{"formula": "InGaZnO4 in a low-density amorphous state at 5.53 g/cm³", "case": "Zn atom (bonded to 4 O; 3.72 Å from the defect) at interstitial H (charge +1; as a hydroxyl; nearest metals In at 2.6 Å, In at 2.6 Å, Ga at 2.8 Å, Zn at 3.1 Å and In at 3.1 Å)", "xc": "r2SCAN", "remark": "not checked against measurements; a learned potential made the glass; includes a lasting rearrangement of the glass; without the cell's charged background, about 0.2 eV higher per unit of positive charge; with the core hole its sign may differ", "initial-state Zn 1s core-level binding energy shift relative to the Zn average in the defect-free film [eV]": 0.04, "initial-state Zn 1s core-level shift (CLS) from the same atom's binding energy in the pristine structure [eV]": -0.03}